First-principles data

HSE06 on r2SCAN geometries run on amorphous InGaZnO4 (cooled at 3 K/ps), O atom (bonded to 1 Ga and 3 Zn at 1.81 to 2.09 Å), defect-free, quenched sample 2 (remark: such values missed their lab check; a learned potential made the glass; the sign means little, as η is near 1) finished: quadrupole coupling C_Q of ¹⁷O = -3.36 MHz